Computed values

Q: What does r2SCAN+rVV10 shifted to the HSE06 gap give for CsTl2Sb2Cl9 (P-3m1)?
A: The RI (long-wavelength limit) is 2.13, the high-frequency relative permittivity is 4.54, the real refractive index (589 nm) is 2.28, the birefringence in the long-wavelength limit is 0.024, the refractive-index anisotropy at 589 nm is 0.011 and the Abbe's number is 7.8.

Q: What does r2SCAN shifted to the HSE06 gap with spin–orbit coupling give for KAcPo2 (#166)?
A: The RI (long-wavelength limit) is 2.60, the high-frequency relative permittivity is 6.76, the real refractive index (589 nm) is 3.36, the birefringence in the long-wavelength limit is 0.186, the refractive-index anisotropy at 589 nm is 0.574 and the lowest photon energy with direct absorption coefficient α_dir ≥ 1 μm⁻¹ is 1.95 eV.